DFT results

At the DFT (r2SCAN) level, an O atom (neighbours Ga at 1.89 Å (which has 5 O), Zn at 2.11 Å (5 O), In at 2.13 Å (6 O), In at 2.25 Å (6 O)) in a-InGaZnO4 (cooling rate 3 K/ps) (quenched structure 8, no defects) (remark: not checked against measurements; a learned potential made the glass) shows an O 1s binding energy shift without final-state effects, relative to the O average in the defect-free film of 0.22 eV.
At the ωB97M-V//ωB97X-D3(BJ) level, the SiH(OH) + OH dissociation channel of the isolated SiH(OH)2 molecule (remark: not checked against measurements) shows a BDE at 0 K of 3.80 eV.
According to RPBE + Boltzmann transport, ZrNiAl-type HfRuP (remark: the same calculation in r2SCAN missed its lab check; the phonons aren't converged; the lattice has imaginary phonons at 295 K in one or more functionals; the mean free path is too short for Boltzmann transport to be reliable) has an EMFP at 295 K, ∥ a (ρλ product / phonon-limited resistivity) of 0.534 nm, a c-axis electron mean free path at 295 K, ρλ/ρ_ph of 0.670 nm, a λ_e along a (current-weighted, T = 295 K) of 0.670 nm and a c-axis electron mean free path at 295 K (current-weighted average) of 0.903 nm.
According to ωB97M-V//ωB97X-D3(BJ), Cl atom loss from gas-phase SnCl2Br2⁻ to give SnClBr2⁻ (remark: not checked against measurements) has an energy of dissociation at 0 K of 2.03 eV.
According to ωB97M-V//r2SCAN+rVV10, the reaction O-H* + SiH2(NEt2)2 → O-SiH2(NEt2)* + HNEt2 (first ligand exchange) on OH-terminated amorphous SiO2 (4.1 OH/nm²) (A = 1.45 nm² per surface cell) (remark: r2SCAN+rVV10 missed its lab check on barriers; a higher saddle may lie on the way; one patch of a glass that a learned potential made; the by-product is still bonded) has a reverse barrier height with respect to the products in their adsorbed state of 0.21 eV.
At the DFT (PBEsol) level, a single Co adatom on one layer of pseudomorphic Ni on Ru(0001) (remark: it's partly embedded in the top layer; the added element's arrangement is assumed) shows a nearest-neighbor Ni distance at the lowest-energy site of 2.16 Å, a z_ad − z_top(clean) at the lowest-energy site of 0.66 Å, a Bader charge at the lowest-energy site of 0.10 e and an abs(μ_spin) on the adatom (Hirshfeld, lowest site) of 1.78 μB.
At the r2SCAN on HSE06 geometries level, an Au_Hf center in monoclinic hafnium oxide (P21/c) (charge +2, spin 1/2, about C1 symmetry, nucleus: Hf with 7 O at 2.02 to 2.24 Å, 2.15 Å from the atom with the most spin) shows a spin density integrated over the atom's Voronoi cell of -0.011 electrons.
According to rev-vdW-DF2, the surface reaction SiI2* → SiI* + I* on the Si-terminated MnP-type RhSi(011) surface (axes b < a < c) has a TS Si···I distance (bond cleavage) of 3.65 Å, a rigid-slab imaginary frequency at the first-order saddle point, given as a positive number of 126 cm^-1, a net QTAIM charge on the adsorbate in the transition state of 0.14 e and a ZPE(TS) − ZPE(reactant state) of -0.01 eV.
According to B2GP-PLYP-D3(BJ)//ωB97X-D3(BJ), the gas-phase dissociation InMe2(SiCl3) → InMe(SiCl3) + CH3 (remark: not checked against measurements) has a BDE at 0 K of 2.60 eV.
According to ωB97X-D3(BJ), gaseous BO⁺ (singlet, cation of: boron monoxide) has a B–O separation of 1.186 Å.
According to rev-vdW-DF2, I2* → 2 I* on Si-terminated tetragonal WSi2(112) (remark: not checked against measurements) has a ΔE of reaction with adsorbates at infinite separation of -2.02 eV.
At the DFT (r2SCAN) level, a near-interface Si dangling-bond defect backed by one N and two C at nitrided SiO2 on 4H-SiC(11-20) (0.6 Å into the 4H-SiC from interface 1, total charge 0, reaction: Si• + NH3 → Si-NH2 + H) (remark: one path at one site in one model; the bonds that change differ from those named; only H's modes are counted; not checked against measurements) shows a vibrational zero-point term in the forward activation barrier for ¹H of -0.248 eV, a change in forward barrier height due to zero-point energy, deuterated of -0.175 eV, a zero-point energy correction to the reverse barrier for hydrogen of 0.015 eV, a zero-point shift of the backward barrier, ²H of 0.011 eV, a ΔE_ZPE (reaction, H) of -0.263 eV and a ΔE_ZPE (reaction, D) of -0.186 eV.